Computed values

When gamma-MoC (under uniaxial strain of -0.75% in the [112̄0] direction) is calculated with DFT-PBEsol, the intrinsic resistivity at 300 K is 8 uOhm cm. As measured, unstrained MoC (phase not stated) has a resistivity of 49 μΩ cm (293 K).